Relaxed structures from a DFT study of interstitial H near the interface of SiO2 on Si(001) (model 2)

They can include metastable forms and reference structures, such as a clean host or a free molecule. Learned potentials proposed many of the starting structures, and made any amorphous part.

A periodic cell (H7O84Si167, net moment 1 μB), relaxed in r2SCAN:
258
Lattice="12.1738 0 0 0 12.1738 0 0.0833 -0.0539 29.9199" pbc="T T T"
H 12.123 8.182 0.056
Si 9.065 6.946 0.199
Si 7.03 10.747 0.543
Si 4.111 5.249 0.664
O 7.851 7.932 0.66
Si 0.933 0.41 0.823
O 8.604 5.572 0.922
H 3.525 1.23 1.122
Si 10.06 3.008 1.094
O 3.872 6.801 1.056
Si 11.161 7.754 1.087
O 2.043 11.422 1.142
Si 4.91 1.759 1.219
Si 0.024 4.095 1.218
Si 10.908 11.644 1.262
Si 7.317 8.839 1.94
O 2.988 9.099 1.885
Si 6.146 0.053 2.215
Si 8.733 4.592 2.23
Si 1.131 2.335 2.303
Si 4.737 3.758 2.368
Si 3.542 7.648 2.413
Si 9.918 1.15 2.486
Si 12.053 6.067 2.461
Si 10.991 9.652 2.465
Si 2.512 10.563 2.454
Si 6.738 4.271 3.535
Si 5.589 7.997 3.508
Si 7.927 0.659 3.641
Si 9.031 9.185 3.623
Si 4.351 11.495 3.617
Si 2.957 3.005 3.68
Si 1.796 6.673 3.701
Si 10.272 5.458 3.821
Si 0.635 10.22 3.828
Si 11.643 1.813 3.88
Si 6.129 6.121 4.901
Si 3.676 1.163 4.978
Si 7.306 2.477 4.995
Si 9.637 7.346 5.048
Si 4.937 9.711 5.017
Si 8.49 10.99 5.022
Si 2.39 4.837 5.052
Si 0.048 12.104 5.13
Si 10.967 3.656 5.163
Si 1.221 8.426 5.167
Si 4.288 5.475 6.312
Si 1.893 0.561 6.421
Si 5.484 1.828 6.355
Si 9.107 3.034 6.435
Si 7.856 6.696 6.411
Si 11.501 7.882 6.434
Si 3.102 9.088 6.404
Si 6.702 10.352 6.409
Si 10.336 11.539 6.407
Si 0.616 4.268 6.489
Si 6.095 0.007 7.74
Si 4.878 3.656 7.724
Si 3.675 7.266 7.75
Si 9.743 1.194 7.769
Si 1.25 2.397 7.777
Si 8.496 4.869 7.782
Si 12.141 6.084 7.823
Si 7.272 8.52 7.775
Si 10.936 9.723 7.781
Si 2.483 10.915 7.775
Si 7.922 0.579 9.11
Si 11.588 1.781 9.131
Si 3.066 3.036 9.127
Si 6.676 4.249 9.142
Si 1.831 6.707 9.129
Si 5.456 7.904 9.143
Si 9.106 9.111 9.122
Si 0.62 10.327 9.114
Si 4.291 11.566 9.123
Si 10.324 5.453 9.168
Si 3.669 1.196 10.497
Si 7.29 2.382 10.466
Si 10.962 3.601 10.493
Si 2.44 4.872 10.472
Si 6.07 6.09 10.507
Si 9.721 7.311 10.492
Si 1.22 8.53 10.508
Si 4.866 9.75 10.495
Si 8.526 10.937 10.484
Si 12.197 12.126 10.512
Si 9.117 2.957 11.812
Si 0.624 4.256 11.833
Si 7.902 6.724 11.849
Si 6.7 10.355 11.837
Si 1.861 0.554 11.879
Si 5.492 1.772 11.868
Si 4.241 5.471 11.87
Si 11.537 7.943 11.856
Si 3.035 9.187 11.869
Si 10.36 11.495 11.863
Si 8.491 4.821 13.084
Si 9.706 1.124 13.196
Si 1.271 2.42 13.157
Si 4.904 3.618 13.192
Si 12.116 6.094 13.153
Si 3.658 7.355 13.173
Si 7.357 8.594 13.216
Si 10.975 9.723 13.325
Si 6.038 12.105 13.261
Si 2.426 10.936 13.355
H 2.52 4.99 13.979
Si 11.588 1.795 14.425
Si 1.733 6.876 14.435
Si 3.136 2.888 14.541
Si 6.744 4.247 14.527
Si 10.249 5.441 14.458
Si 5.528 7.944 14.504
Si 7.875 0.499 14.592
Si 9.136 9.161 14.709
Si 4.286 11.436 14.746
Si 0.579 10.377 14.771
Si 2.564 4.936 15.575
Si 10.93 3.592 15.735
Si 7.4 2.424 15.839
Si 6.355 6.188 15.798
Si 9.391 7.111 15.877
Si 12.134 0.166 15.999
Si 3.705 1.159 16.006
Si 1.098 8.445 16.062
Si 4.877 9.536 16.114
Si 8.496 10.98 16.161
O 7.857 6.649 16.441
Si 0.613 4.447 16.823
Si 4.205 6.03 16.953
Si 10.101 0.287 17.245
Si 5.587 1.954 17.204
Si 9.342 2.595 17.177
Si 11.46 7.262 17.167
Si 1.788 0.861 17.34
Si 3.201 8.226 17.28
O 12.196 5.836 17.479
Si 6.749 9.963 17.545
O 5.302 3.329 18.026
O 6.094 0.882 18.311
H 2.088 11.905 18.255
Si 1.454 2.981 18.427
O 9.121 3.365 18.635
Si 4.243 4.392 18.631
O 11.24 7.814 18.674
O 3.038 8.505 18.895
O 2.873 3.588 18.971
O 10.067 10.122 19.031
Si 6.05 11.614 19.029
Si 7.197 8.425 19.397
Si 10.546 11.632 19.373
O 6.231 7.102 19.474
O 8.76 7.96 19.596
Si 10.232 8.632 19.606
O 4.553 11.391 19.619
O 0.433 2.966 19.691
O 12.107 11.697 19.854
O 4.829 4.938 20.035
Si 8.908 3.183 20.235
O 7.092 11.651 20.277
O 7.938 1.925 20.504
Si 2.95 8.331 20.505
O 9.676 -0.036 20.649
Si 5.354 6.342 20.629
H 6.825 9.216 20.592
O 2.366 0.041 20.807
O 10.324 2.874 20.942
O 1.44 7.945 20.937
Si 8.164 0.414 21.032
O 8.234 4.468 20.961
O 4.061 7.252 21.009
O 10.984 8.758 21.024
Si 3.685 11.277 20.974
Si 11.917 2.788 21.135
O 3.268 9.742 21.206
Si 0.788 12.133 21.172
O 0.226 1.366 21.725
Si 12.204 7.962 21.738
O 11.694 6.434 21.81
O 6.286 5.954 21.904
O 0.155 3.913 22.201
O 4.584 11.714 22.235
Si 7.331 4.764 22.287
O 0.668 11.032 22.323
H 7.991 0.307 22.483
O 6.588 3.388 22.738
Si 12.007 5.313 22.917
O 0.159 8.667 23.2
O 8.234 5.216 23.561
Si 12.235 10.243 23.578
O 1.139 5.803 23.711
Si 4.604 0.009 23.775
O 4.954 1.578 23.759
O 10.714 10.761 23.792
O 10.806 5.273 23.978
Si 6.109 2.637 24.094
O 3.146 11.912 24.421
Si 9.416 4.783 24.591
O 5.716 11.409 24.641
O 9.534 3.17 24.718
O 7.32 1.844 24.838
O 8.208 10.633 24.771
O 6.312 8.884 24.95
O 0.958 10.528 24.902
O 3.229 5.215 25
O 5.597 6.359 24.953
Si 9.726 11.098 25.028
O 5.494 3.753 25.074
O 9.659 0.538 25.239
Si 1.645 5.408 25.179
Si 8.826 1.914 25.444
Si 6.729 10.392 25.353
Si 4.735 5.099 25.492
Si 2.393 10.991 25.507
O 0.961 3.983 25.597
Si 6.042 7.605 25.879
O 3.309 9.712 25.889
O 9.198 5.463 26.05
O 1.284 6.622 26.194
O 10.309 10.181 26.224
O 2.917 2.479 26.524
O 7.379 7.25 26.714
O 0.458 1.559 26.814
Si 1.379 2.918 26.753
O 4.854 7.908 26.934
O 2.171 11.772 26.903
O 8.769 2.238 27.024
O 6.679 10.532 26.986
O 4.721 5.156 27.11
H 3.619 2.629 27.167
Si 8.277 6.024 27.259
Si 3.73 8.999 27.291
O 12.021 8.504 27.492
Si 1.093 7.431 27.587
Si 11.133 9.878 27.569
Si 0.908 0.239 27.676
O 7.3 4.813 27.742
O 12.015 11.212 27.847
O 2.426 8.296 27.936
O 5.434 2.913 28.074
O 1.154 3.696 28.136
Si 5.768 4.507 28.142
O 5.51 0.292 28.264
O 4.42 10.055 28.322
Si 5.837 10.865 28.361
O 9.283 0.153 28.494
Si 8.876 1.722 28.537
O 9.149 6.585 28.511
O 0.917 6.278 28.73
O 10.01 9.789 28.761
Si 5.864 1.674 29.041
O 1.267 0.753 29.173
O 7.458 1.822 29.3
Si 1.312 4.787 29.295
O 9.88 2.647 29.402
O 5.492 5.123 29.602
Si 9.394 11.095 29.583
O 2.881 4.725 29.754

A periodic cell (H7O84Si167, charge +1), relaxed in r2SCAN:
258
Lattice="12.1738 0 0 0 12.1738 0 0.0833 -0.0539 29.9199" pbc="T T T"
H 12.124 8.184 0.047
Si 9.064 6.955 0.197
Si 7.021 10.752 0.528
Si 4.102 5.25 0.656
O 7.848 7.941 0.65
Si 0.928 0.41 0.805
O 8.597 5.584 0.921
O 3.858 6.801 1.046
H 3.52 1.233 1.112
Si 10.056 3.011 1.077
Si 11.16 7.758 1.077
O 2.038 11.425 1.133
Si 4.905 1.763 1.208
Si 0.019 4.098 1.203
Si 10.902 11.647 1.246
Si 7.31 8.847 1.925
O 2.979 9.101 1.877
Si 6.141 0.057 2.2
Si 8.727 4.592 2.217
Si 1.126 2.336 2.284
Si 4.729 3.761 2.36
Si 12.047 6.068 2.448
Si 3.534 7.65 2.401
Si 2.506 10.566 2.442
Si 9.914 1.153 2.47
Si 10.987 9.657 2.451
Si 6.732 4.272 3.521
Si 5.583 8 3.492
Si 7.923 0.662 3.623
Si 9.026 9.188 3.606
Si 4.348 11.497 3.601
Si 2.949 3.004 3.667
Si 1.788 6.673 3.688
Si 10.268 5.458 3.807
Si 0.629 10.222 3.814
Si 11.641 1.813 3.861
Si 6.122 6.125 4.881
Si 3.669 1.162 4.962
Si 7.301 2.477 4.977
Si 2.383 4.836 5.037
Si 9.632 7.349 5.029
Si 4.932 9.712 5
Si 8.486 10.993 5.003
Si 10.965 3.655 5.144
Si 0.042 12.105 5.114
Si 1.213 8.426 5.151
Si 5.479 1.826 6.336
Si 4.284 5.476 6.292
Si 1.887 0.56 6.404
Si 9.105 3.032 6.411
Si 7.85 6.701 6.388
Si 11.494 7.884 6.418
Si 3.095 9.086 6.384
Si 6.699 10.357 6.389
Si 10.33 11.536 6.389
Si 0.609 4.269 6.472
Si 6.089 0.008 7.723
Si 9.735 1.191 7.745
Si 4.872 3.656 7.701
Si 8.495 4.871 7.75
Si 3.671 7.265 7.729
Si 1.242 2.396 7.757
Si 12.134 6.086 7.805
Si 7.274 8.527 7.752
Si 10.932 9.725 7.767
Si 2.473 10.909 7.753
Si 7.918 0.578 9.092
Si 11.578 1.773 9.106
Si 3.059 3.034 9.102
Si 6.681 4.244 9.107
Si 10.311 5.458 9.143
Si 1.825 6.711 9.107
Si 5.457 7.912 9.112
Si 9.102 9.116 9.11
Si 0.616 10.327 9.101
Si 4.283 11.555 9.095
Si 7.285 2.384 10.445
Si 2.429 4.87 10.446
Si 3.647 1.182 10.46
Si 10.943 3.597 10.452
Si 6.091 6.094 10.455
Si 9.723 7.315 10.479
Si 1.218 8.528 10.495
Si 4.862 9.746 10.474
Si 8.523 10.943 10.474
Si 12.191 12.129 10.498
Si 5.476 1.745 11.818
Si 9.116 2.943 11.799
Si 0.593 4.249 11.789
Si 4.267 5.484 11.797
Si 7.895 6.738 11.832
Si 11.538 7.935 11.848
Si 6.691 10.36 11.819
Si 1.852 0.562 11.866
Si 3.037 9.183 11.854
Si 10.36 11.496 11.854
Si 1.242 2.439 13.135
Si 4.851 3.605 13.103
Si 8.541 4.848 13.062
Si 12.115 6.071 13.133
Si 3.664 7.326 13.133
Si 9.716 1.123 13.202
Si 7.363 8.607 13.208
Si 6.028 12.107 13.249
Si 10.976 9.719 13.314
Si 2.421 10.939 13.34
Si 6.809 3.972 14.328
Si 11.597 1.786 14.45
Si 1.786 6.749 14.391
Si 3.074 3.036 14.505
Si 10.274 5.42 14.492
Si 5.492 8.027 14.47
Si 7.884 0.452 14.575
Si 9.14 9.159 14.706
Si 4.255 11.51 14.737
Si 0.587 10.351 14.759
H 6.255 4.989 15.442
Si 2.545 4.993 15.688
Si 10.982 3.586 15.785
Si 7.424 2.338 15.867
Si 9.41 7.119 15.882
Si 12.145 0.138 16.02
Si 3.652 1.279 15.96
Si 6.266 6.489 16.012
Si 1.135 8.365 15.979
Si 4.839 9.601 16.13
Si 8.496 10.961 16.171
O 7.849 6.665 16.458
Si 0.623 4.475 16.962
Si 4.131 6.088 17.117
Si 5.543 1.986 17.192
Si 9.372 2.588 17.198
Si 11.485 7.285 17.151
Si 10.106 0.259 17.264
Si 1.788 0.895 17.35
Si 3.163 8.285 17.32
O 12.131 5.849 17.597
Si 6.737 9.977 17.558
O 5.322 3.395 17.984
H 2.169 11.936 18.231
O 5.968 0.888 18.303
Si 1.467 2.98 18.522
O 9.115 3.37 18.638
O 11.321 8.064 18.555
Si 4.27 4.394 18.712
O 2.968 8.6 18.919
O 2.915 3.561 19.033
Si 6.002 11.626 19.038
O 9.893 10.157 19.181
O 8.814 7.849 19.435
Si 7.264 8.4 19.377
Si 10.482 11.645 19.426
O 6.238 7.125 19.488
Si 10.228 8.639 19.576
O 4.519 11.343 19.63
O 0.485 2.915 19.804
O 12.055 11.668 19.865
O 4.906 4.909 20.1
Si 8.896 3.211 20.247
O 7.059 11.701 20.265
O 7.886 1.98 20.501
Si 2.925 8.342 20.527
H 7.035 9.208 20.594
O 9.638 0.064 20.675
Si 5.375 6.357 20.654
O 2.322 0.011 20.801
O 10.313 2.878 20.94
Si 8.11 0.473 21.043
O 8.24 4.506 20.969
O 4.047 7.242 20.962
O 1.426 7.925 20.954
O 10.954 8.66 21.006
Si 3.653 11.266 20.995
Si 11.893 2.737 21.211
Si 0.748 12.084 21.187
O 3.262 9.728 21.266
Si 12.183 7.901 21.744
O 0.157 1.29 21.779
O 11.714 6.359 21.795
O 6.315 6.012 21.931
O 4.563 11.751 22.225
O 0.121 3.837 22.3
Si 7.342 4.797 22.307
O 0.654 10.944 22.298
H 7.916 0.358 22.489
O 6.582 3.427 22.744
Si 12.013 5.279 22.95
O 0.103 8.61 23.205
O 8.255 5.234 23.573
Si 12.216 10.192 23.576
O 1.161 5.787 23.703
Si 4.593 0.028 23.775
O 4.955 1.595 23.759
O 10.708 10.746 23.784
O 10.82 5.303 24.019
Si 6.114 2.652 24.095
O 3.132 11.918 24.41
Si 9.428 4.792 24.611
O 5.705 11.413 24.624
O 9.548 3.177 24.713
O 7.333 1.851 24.813
O 8.2 10.652 24.758
O 6.317 8.89 24.943
O 0.96 10.488 24.881
O 3.243 5.216 25.002
O 5.61 6.363 24.951
Si 9.722 11.099 25.02
O 5.507 3.757 25.092
O 9.669 0.542 25.221
Si 1.659 5.403 25.179
Si 6.723 10.401 25.342
Si 8.835 1.918 25.43
Si 4.748 5.107 25.499
Si 2.387 10.979 25.49
O 0.977 3.978 25.591
Si 6.049 7.612 25.877
O 3.318 9.712 25.871
O 9.201 5.459 26.069
O 1.285 6.621 26.184
O 10.299 10.179 26.216
O 2.918 2.458 26.537
O 7.384 7.258 26.715
O 0.453 1.556 26.802
Si 1.381 2.91 26.75
O 4.859 7.915 26.929
O 2.153 11.755 26.884
O 8.765 2.236 27.011
O 6.67 10.544 26.974
O 4.726 5.171 27.116
H 3.626 2.644 27.163
Si 8.276 6.031 27.267
Si 3.729 9.002 27.278
O 12.015 8.502 27.482
Si 1.091 7.433 27.575
Si 11.125 9.874 27.56
Si 0.898 0.233 27.661
O 7.303 4.822 27.754
O 12.001 11.211 27.841
O 2.423 8.301 27.919
O 5.429 2.923 28.07
O 1.145 3.692 28.129
Si 5.769 4.516 28.146
O 5.499 0.3 28.255
O 4.411 10.062 28.312
Si 5.826 10.873 28.347
O 9.275 0.152 28.482
Si 8.871 1.722 28.523
O 9.154 6.594 28.512
O 0.918 6.28 28.72
O 10.002 9.785 28.753
Si 5.86 1.68 29.03
O 1.264 0.748 29.157
O 7.454 1.824 29.29
Si 1.309 4.788 29.281
O 9.876 2.646 29.388
O 5.492 5.125 29.609
Si 9.387 11.094 29.569
O 2.878 4.72 29.743

A periodic cell (H7O84Si167, charge -1), relaxed in r2SCAN:
258
Lattice="12.1738 0 0 0 12.1738 0 0.0833 -0.0539 29.9199" pbc="T T T"
H 12.149 8.197 0.043
Si 9.088 6.954 0.188
Si 7.027 10.75 0.528
Si 4.124 5.272 0.664
O 7.876 7.937 0.658
Si 0.951 0.412 0.794
O 8.635 5.578 0.911
H 3.543 1.249 1.139
Si 10.075 3.019 1.101
O 3.903 6.827 1.052
Si 11.186 7.769 1.075
O 2.068 11.438 1.135
Si 4.93 1.776 1.226
Si 0.036 4.111 1.22
Si 10.925 11.651 1.249
Si 7.34 8.853 1.933
O 3.018 9.128 1.877
Si 6.171 0.067 2.208
Si 8.758 4.614 2.233
Si 1.157 2.347 2.279
Si 4.76 3.783 2.363
Si 3.571 7.678 2.408
Si 9.948 1.159 2.482
Si 12.082 6.092 2.454
Si 11.02 9.668 2.458
Si 2.539 10.589 2.451
Si 6.76 4.303 3.528
Si 5.615 8.028 3.504
Si 7.955 0.679 3.631
Si 9.057 9.212 3.615
Si 4.376 11.524 3.612
Si 2.977 3.031 3.668
Si 1.823 6.71 3.695
Si 10.3 5.49 3.814
Si 0.661 10.25 3.822
Si 11.677 1.835 3.867
Si 6.16 6.157 4.892
Si 3.705 1.197 4.968
Si 7.336 2.505 4.976
Si 2.423 4.873 5.037
Si 9.672 7.38 5.044
Si 4.969 9.746 5.014
Si 8.523 11.018 5.019
Si 11.005 3.687 5.146
Si 0.078 12.135 5.128
Si 1.258 8.466 5.167
Si 5.517 1.864 6.341
Si 4.321 5.517 6.298
Si 1.925 0.603 6.413
Si 9.139 3.071 6.409
Si 7.886 6.739 6.401
Si 11.537 7.926 6.431
Si 3.137 9.138 6.409
Si 6.731 10.396 6.405
Si 10.366 11.573 6.408
Si 0.651 4.314 6.473
Si 6.12 0.051 7.74
Si 4.923 3.7 7.702
Si 3.719 7.31 7.74
Si 9.762 1.24 7.752
Si 1.292 2.449 7.759
Si 8.534 4.908 7.756
Si 12.187 6.13 7.814
Si 7.31 8.568 7.765
Si 10.981 9.764 7.788
Si 2.524 10.974 7.782
Si 7.941 0.641 9.107
Si 11.615 1.84 9.088
Si 3.117 3.083 9.104
Si 6.72 4.297 9.12
Si 10.355 5.509 9.138
Si 1.883 6.75 9.123
Si 5.497 7.96 9.134
Si 9.138 9.167 9.119
Si 0.672 10.371 9.123
Si 4.325 11.634 9.147
Si 10.984 3.655 10.448
Si 0.053 0.03 10.472
Si 3.718 1.288 10.525
Si 7.305 2.445 10.473
Si 2.516 4.91 10.457
Si 6.137 6.144 10.478
Si 9.755 7.36 10.475
Si 1.296 8.569 10.517
Si 4.897 9.8 10.495
Si 8.553 11.003 10.475
Si 9.146 3.032 11.79
Si 0.667 4.282 11.754
Si 7.942 6.787 11.85
Si 11.584 7.989 11.815
Si 6.717 10.442 11.827
Si 10.397 11.593 11.824
Si 1.878 0.622 11.851
Si 5.522 1.907 11.941
Si 4.337 5.524 11.851
Si 3.115 9.191 11.919
Si 1.286 2.487 13.138
Si 8.543 4.881 13.09
Si 0.044 6.119 13.061
Si 9.732 1.216 13.18
Si 3.831 7.348 13.233
Si 7.389 8.682 13.19
Si 11.03 9.811 13.238
Si 6.048 0.018 13.267
Si 5.012 3.798 13.319
Si 2.449 10.999 13.311
Si 11.607 1.859 14.445
Si 10.375 5.474 14.364
Si 1.854 6.782 14.367
Si 3.11 3.088 14.521
Si 7.893 0.607 14.574
Si 5.695 7.974 14.63
Si 9.205 9.277 14.595
Si 6.897 4.459 14.723
Si 0.616 10.398 14.714
Si 4.253 11.533 14.724
Si 2.308 4.946 15.695
Si 9.548 7.213 15.673
Si 10.853 3.625 15.771
Si 7.356 2.478 15.909
Si 1.183 8.414 15.934
Si 12.11 0.16 15.976
Si 3.634 1.295 15.959
Si 7.197 6.581 15.968
Si 4.868 9.629 16.093
Si 8.455 11.037 16.081
H 5.036 5.823 16.326
Si 0.432 4.5 16.971
Si 11.506 7.38 17.048
Si 3.801 5.976 17.14
Si 10.077 0.242 17.237
Si 5.494 1.99 17.239
Si 9.301 2.577 17.228
Si 1.728 0.922 17.299
Si 3.18 8.289 17.3
Si 6.765 9.967 17.453
O 12.05 5.93 17.599
O 6.992 6.819 17.551
O 5.165 3.342 18.093
H 2.089 11.984 18.215
O 5.942 0.855 18.304
O 11.31 8.277 18.379
Si 1.3 2.971 18.489
O 9.141 3.347 18.698
Si 4.088 4.339 18.785
Si 7.222 7.895 18.89
O 2.99 8.552 18.92
Si 5.999 11.554 18.983
O 2.723 3.505 19.092
O 8.864 7.594 19.148
O 9.701 10.102 19.238
Si 10.117 8.558 19.433
Si 10.392 11.556 19.392
O 4.498 11.277 19.581
O 0.263 2.841 19.734
O 6.137 6.973 19.755
H 7.13 8.985 19.941
O 11.966 11.527 19.855
O 4.657 4.813 20.216
Si 8.826 3.187 20.285
O 7.003 11.649 20.265
O 7.81 1.952 20.49
Si 2.87 8.299 20.521
O 9.593 0.081 20.622
O 2.258 12.104 20.733
Si 5.202 6.234 20.79
O 1.329 7.951 20.879
O 10.822 8.479 20.886
Si 3.616 11.215 20.927
Si 8.054 0.437 21.006
O 8.122 4.471 20.996
O 10.203 2.877 21.084
O 3.878 7.152 21.078
Si 0.686 12.001 21.131
Si 11.797 2.67 21.2
O 3.232 9.686 21.263
Si 12.085 7.832 21.645
O 0.093 1.213 21.72
O 11.723 6.261 21.747
O 6.081 5.8 22.1
O 4.494 11.761 22.17
O 0.137 3.749 22.28
O 0.625 10.903 22.295
Si 7.244 4.701 22.353
H 7.894 0.325 22.461
O 6.622 3.264 22.81
Si 11.996 5.194 22.911
O 12.144 8.55 23.114
Si 12.165 10.117 23.532
O 8.181 5.191 23.596
Si 4.534 -0.037 23.731
O 1.115 5.722 23.707
O 4.894 1.528 23.826
O 10.679 10.716 23.789
O 10.776 5.211 23.959
Si 6.077 2.558 24.154
O 3.078 11.822 24.367
Si 9.383 4.742 24.585
O 5.652 11.33 24.561
O 9.468 3.125 24.702
O 0.929 10.346 24.848
O 8.169 10.625 24.752
O 7.264 1.759 24.938
O 3.216 5.192 25.012
O 5.59 6.329 24.981
O 6.302 8.847 24.952
Si 9.691 11.063 25.019
O 5.469 3.714 25.099
Si 1.63 5.379 25.18
O 9.642 0.501 25.253
Si 6.686 10.37 25.317
Si 2.34 10.887 25.449
Si 8.798 1.871 25.462
Si 4.723 5.071 25.502
O 0.958 3.963 25.637
Si 6.042 7.578 25.894
O 3.3 9.651 25.869
O 9.207 5.426 26.054
O 1.267 6.618 26.169
O 10.259 10.139 26.221
O 2.909 2.404 26.546
O 7.391 7.233 26.714
O 0.443 1.539 26.812
Si 1.382 2.884 26.774
O 2.099 11.693 26.829
O 6.629 10.546 26.949
O 8.799 2.234 27.036
O 4.868 7.893 26.964
H 3.63 2.634 27.142
O 4.703 5.136 27.122
Si 8.288 6.005 27.254
Si 3.723 8.974 27.286
O 12.004 8.488 27.484
Si 0.887 0.198 27.642
Si 1.078 7.416 27.567
Si 11.101 9.853 27.558
O 7.3 4.804 27.742
O 11.968 11.198 27.83
O 2.415 8.272 27.929
O 5.436 2.91 28.079
Si 5.768 4.503 28.145
O 1.188 3.651 28.169
O 5.489 0.292 28.272
O 4.392 10.055 28.307
Si 5.812 10.864 28.34
O 9.293 0.149 28.5
Si 8.887 1.718 28.546
O 9.163 6.577 28.502
O 0.898 6.253 28.7
O 9.993 9.772 28.765
Si 5.865 1.67 29.044
O 1.289 0.703 29.134
O 7.46 1.809 29.295
Si 1.319 4.781 29.295
O 9.881 2.65 29.413
O 5.503 5.132 29.601
Si 9.395 11.089 29.585
O 2.887 4.76 29.76
